Calculated properties

| crystal | symmetry | system | functional | remark | E$_f$ [eV] |
|---|---|---|---|---|---|
| InCu$_4$La | F-43m | neutral $\mathrm{V_{La}}$ center, 24-atom cell, chemical potentials of the pure elements | mBEEF | doubtful: it includes the strain energy of another functional's geometry | 2.28 |